Computed values

compound & symmetry & system & theory & remark & result \\
\hline
Ni2Ga & P2/m & (001) surface & RPBE & - & hydrogen adsorption energy calculated with the RPBE functional -0.15 eV; RPBE adsorption energy of CH$_3$ 1.20 eV; ΔE_H* − ΔE_CH$_3$* from RPBE -1.34 eV \\
MgRhZn$_2$(112) slab & I4/mmm & - & RPBE & - & hydrogen adsorption energy calculated with the RPBE functional -0.30 eV; RPBE adsorption energy of CO -1.60 eV; ΔE_H* − ΔE_CO* from RPBE 1.30 eV \\
NiCuZn & C2/m & (11-2) surface & RPBE & relaxed again to a volume 8% larger than its try's & hydrogen adsorption energy calculated with the RPBE functional -0.34 eV \\
Tb$_2$RuGe$_2$(20$\bar{1}$) slab & C2/m & - & RPBE & - & hydrogen adsorption energy calculated with the RPBE functional -0.41 eV; RPBE adsorption energy of CH$_3$ 0.59 eV; ΔE_H* − ΔE_CH$_3$* from RPBE -1.00 eV \\
Bi$_2$GeTe$_4$(0001) slab & R$\bar{3}$m & - & RPBE & - & hydrogen adsorption energy calculated with the RPBE functional 1.33 eV \\
RuRhP & Pnma & (001) surface & RPBE & - & hydrogen adsorption energy calculated with the RPBE functional -0.58 eV; RPBE adsorption energy of OH -0.21 eV; ΔE_H* − ΔE_OH* from RPBE -0.37 eV \\
Pt$_3$B(001) slab & Cm & - & RPBE & - & hydrogen adsorption energy calculated with the RPBE functional -0.18 eV; sulfur adsorption energy calculated with the RPBE functional -0.66 eV; difference in energy of adsorption (H minus S) at the GGA-RPBE level 0.48 eV \\
Zr$_2$Cu$_4$As$_5$(116) slab & I4/mmm & - & RPBE & - & hydrogen adsorption energy calculated with the RPBE functional -0.38 eV; RPBE adsorption energy of CH$_3$ 0.59 eV; ΔE_H* − ΔE_CH$_3$* from RPBE -0.97 eV \\
YPdGa & Pnma & (101) surface & RPBE & - & hydrogen adsorption energy calculated with the RPBE functional -0.42 eV \\
NdRhIn5 & P4/mmm & (001) surface & RPBE & - & hydrogen adsorption energy calculated with the RPBE functional 0.04 eV; RPBE adsorption energy of CH$_3$ 0.97 eV; ΔE_H* − ΔE_CH$_3$* from RPBE -0.93 eV \\
strontium monosilicide (SrSi) & Pnma & (101) surface & RPBE & - & hydrogen adsorption energy calculated with the RPBE functional -0.71 eV; oxygen adsorption energy calculated with the RPBE functional -1.75 eV; difference in energy of adsorption (H minus O) at the GGA-RPBE level 1.04 eV \\
Hf$_3$Mo$_2$C$_4$(31$\bar{2}$) slab & C2/m & - & RPBE & - & hydrogen adsorption energy calculated with the RPBE functional -0.59 eV; nitrogen adsorption energy calculated with the RPBE functional -1.17 eV; difference in energy of adsorption (H minus N) at the GGA-RPBE level 0.58 eV \\
ErAl$_2$Ge$_2$(01$\bar{1}$2) slab & P$\bar{3}$m1 & - & RPBE & - & hydrogen adsorption energy calculated with the RPBE functional -0.43 eV \\
Ni13Bi3As12 & R-3m & (0001) surface & RPBE & - & hydrogen adsorption energy calculated with the RPBE functional 0.45 eV \\
EuPb$_2$Sb$_2$(0001) slab & P$\bar{3}$m1 & - & RPBE & - & hydrogen adsorption energy calculated with the RPBE functional 1.44 eV \\
orthorhombic tungsten monoboride(111) slab & - & - & RPBE & - & hydrogen adsorption energy calculated with the RPBE functional -0.14 eV \\
Heusler Co$_2$MnGe(110) slab & - & - & RPBE & - & hydrogen adsorption energy calculated with the RPBE functional -0.74 eV; nitrogen adsorption energy calculated with the RPBE functional -0.76 eV; difference in energy of adsorption (H minus N) at the GGA-RPBE level 0.01 eV \\
Zr$_2$GeAs$_3$(010) slab & Pmc2$_1$ & - & RPBE & - & hydrogen adsorption energy calculated with the RPBE functional -0.30 eV \\
Ru2GaGe & Fm-3m & (110) surface & RPBE & - & hydrogen adsorption energy calculated with the RPBE functional -0.20 eV; RPBE adsorption energy of CH$_3$ 0.93 eV; ΔE_H* − ΔE_CH$_3$* from RPBE -1.13 eV \\
Mg$_2$Pt$_2$BiSb(112) slab & I$\bar{4}$2d & - & RPBE & - & hydrogen adsorption energy calculated with the RPBE functional -0.30 eV; RPBE adsorption energy of CH$_3$ 0.64 eV; ΔE_H* − ΔE_CH$_3$* from RPBE -0.94 eV \\
LaCuSb$_2$(102) slab & P4/nmm & - & RPBE & - & hydrogen adsorption energy calculated with the RPBE functional -0.06 eV; RPBE adsorption energy of CH$_3$ 0.76 eV; ΔE_H* − ΔE_CH$_3$* from RPBE -0.83 eV \\
LaPtSi$_3$(100) slab & I4mm & - & RPBE & - & hydrogen adsorption energy calculated with the RPBE functional 0.01 eV; RPBE adsorption energy of CH$_3$ 0.74 eV; ΔE_H* − ΔE_CH$_3$* from RPBE -0.73 eV \\
Rh$_2$Sb(100) slab & Pnma & - & RPBE & - & hydrogen adsorption energy calculated with the RPBE functional -0.06 eV; RPBE adsorption energy of CH$_3$ 0.78 eV; ΔE_H* − ΔE_CH$_3$* from RPBE -0.84 eV \\
niobium diphosphide (NbP$_2$) & C2/m & (20$\bar{1}$) surface & RPBE & - & hydrogen adsorption energy calculated with the RPBE functional -0.47 eV \\